CoNi₂Al₃(010) slab in P2₁/m, no. 11, 6.0 Å thin film; GGA-PBEsol; ⟨dNN⟩ 2.419 Å; vertical distance between the film's topmost and bottommost nuclei 4.284 Å; smallest interatomic separation 2.368 Å
ordered GeTe₀.₅Se₀.₅, two-dimensional structure; GGA-PBE; ⟨dNN⟩ 2.614 Å; thickness between the outermost atoms 3.115 Å; a-axis lattice constant 5.974 Å; lattice parameter b 5.999 Å; average distance between Se and its 3 nearest neighbours 2.609 Å; average distance between Te and its 3 nearest neighbours 2.846 Å
B₂AsSb(112̄0) slab in R3m, no. 160, 5.3 Å thin film; GGA-PBEsol; ⟨dNN⟩ 2.075 Å; vertical distance between the film's topmost and bottommost nuclei 4.088 Å; smallest interatomic separation 2.007 Å
Ag2GeS3 in Cmc21, (010) surface, 3.5 Å film; GGA-PBEsol; ⟨dNN⟩ 2.241 Å; vertical distance between the film's topmost and bottommost nuclei 1.989 Å; smallest interatomic separation 2.142 Å
Ga₂Al₂PAs₃(112̄0) slab in R3m, no. 160, 7.9 Å thin film; LDA; ⟨dNN⟩ 2.376 Å; vertical distance between the film's topmost and bottommost nuclei 6.491 Å; smallest interatomic separation 2.304 Å
HfZrSe₂Te₂ in P2/m, no. 10, two-dimensional structure, layer count 1; rev-vdW-DF2; ⟨dNN⟩ 2.745 Å; thickness between the outermost atoms 3.715 Å; a-axis lattice constant 3.840 Å; lattice parameter b 6.633 Å
inverse Heusler Mn2RuSi in F-43m, (110) surface, 4.1 Å film; GGA-PBE; ⟨dNN⟩ 2.494 Å; vertical distance between the film's topmost and bottommost nuclei 3.191 Å; smallest interatomic separation 2.449 Å
rutile GeO₂(110) slab in P4₂/mnm, no. 136, 12.5 Å thin film; GGA-PBEsol; ⟨dNN⟩ 1.849 Å; vertical distance between the film's topmost and bottommost nuclei 12.01 Å; smallest interatomic separation 1.800 Å
Ba₃In₂O₆(101) slab in I4/mmm, no. 139, 4.1 Å thin film; GGA-PBEsol; ⟨dNN⟩ 2.227 Å; vertical distance between the film's topmost and bottommost nuclei 3.494 Å; smallest interatomic separation 2.076 Å
TiSnSe₄, two-dimensional structure; GGA-PBE; ⟨dNN⟩ 2.616 Å; thickness between the outermost atoms 3.159 Å; a-axis lattice constant 3.647 Å; lattice parameter b 6.639 Å; average distance between Se and its 3 nearest neighbours 2.667 Å
ordered Ca₀.₂₅Sr₀.₇₅(111) slab in Pm3̄m, no. 221, 10.2 Å thin film; GGA-PBE; ⟨dNN⟩ 4.080 Å; vertical distance between the film's topmost and bottommost nuclei 6.689 Å; smallest interatomic separation 4.033 Å
SnP, (100) film, about 12 Å thick, with Ge for the outermost Sn; GGA-PBEsol; ⟨dNN⟩ 2.502 Å; thickness between the outermost atoms 9.254 Å; distance from a substituted site to the nearest host atom in the film 2.385 Å
orthorhombic NiGe(100) slab, 5.4 Å thin film; GGA-PBE; ⟨dNN⟩ 2.356 Å; vertical distance between the film's topmost and bottommost nuclei 4.879 Å; smallest interatomic separation 2.315 Å
PbSnO₂ in P4/nmm, no. 129, two-dimensional structure, layer count 1; PBE+D3(BJ); ⟨dNN⟩ 2.280 Å; thickness between the outermost atoms 2.390 Å; a-axis lattice constant 3.914 Å
TaNbC, (11-20) film, about 9 Å thick, with V for the outermost Ta; GGA-PBEsol; ⟨dNN⟩ 2.090 Å; thickness between the outermost atoms 7.619 Å; distance from a substituted site to the nearest host atom in the film 1.974 Å
ordered CdS₀.₆Se₀.₄(112̄0) slab in R3m, no. 160, 6.4 Å thin film; GGA-PBE; ⟨dNN⟩ 2.549 Å; vertical distance between the film's topmost and bottommost nuclei 4.784 Å; smallest interatomic separation 2.487 Å